Computed values

At the PET-OMat-S (machine-learned potential) level, Ba2SrMn2O8 [R-3m] (remark: doubtful: the cell and its end members may not have kept one structure) shows a mixing enthalpy with respect to R-3m Ba₃Mn₂O₈ and R-3m Sr₃Mn₂O₈ of 11.19 meV atom⁻¹.